Computed values

orthorhombic Ti$_5$Ag in Cmmm, no. 65 / PBEsol / lowest optical phonon at the zone centre (negative if imaginary) 109.5 cm⁻¹
orthorhombic ordered Ta$_{0.5}$Nb$_{0.5}$C in Pmmn, no. 59 / MACE-MPA-0 (machine-learned potential) / lowest optical phonon at the zone centre (negative if imaginary) 99.61 cm⁻¹
hexagonal ordered Si$_{0.5}$Sn$_{0.5}$ in P6$_3$mc, no. 186 / PET-OMat-S (machine-learned potential) / lowest optical phonon at the zone centre (negative if imaginary) 35.87 cm⁻¹
MnAlTe in F-43m, on the lattice of MnRhTe / HSE06 (remark: doubtful) / lowest optical phonon at the zone centre (negative if imaginary) 97.61 cm⁻¹
tetragonal ordered Zn$_2$AsI$_{0.5}$Br$_{0.5}$ in I-4, no. 82, +1.6% biaxial strain parallel to (100) / r2SCAN / lowest optical phonon at the zone centre (negative if imaginary) 25.67 cm⁻¹ / mean electronic relative permittivity 6.651 / long-wavelength refractive index (mean over directions) 2.579
Pb2CdS3 in P-3m1 / PBEsol / lowest optical phonon at the zone centre (negative if imaginary) 49.48 cm⁻¹
Ca2BiI in R-3m / PBEsol / lowest optical phonon at the zone centre (negative if imaginary) 46.09 cm⁻¹
monoclinic Au$_2$Al in C2/m, no. 12 / PET-OMAD-S (machine-learned potential) / lowest optical phonon at the zone centre (negative if imaginary) 58.95 cm⁻¹
W2Pt in I4/mcm / MACE-MPA-0 (machine-learned potential) / lowest optical phonon at the zone centre (negative if imaginary) 34.70 cm⁻¹
full-Heusler MnCo$_2$Ge, [111] axis strained by +1.6%, remaining dimensions unchanged / HSE06 / lowest optical phonon at the zone centre (negative if imaginary) 194.7 cm⁻¹
monoclinic ordered Au$_2$Sn$_{0.5}$Si$_{0.5}$S$_3$ in Cm, no. 8 / SevenNet-0+D3(BJ) (machine-learned potential) / lowest optical phonon at the zone centre (negative if imaginary) 17.82 cm⁻¹
trigonal ordered In$_{0.25}$Al$_{0.75}$P$_{0.75}$Sb$_{0.25}$ in P3m1, no. 156 / LDA / lowest optical phonon at the zone centre (negative if imaginary) 47.13 cm⁻¹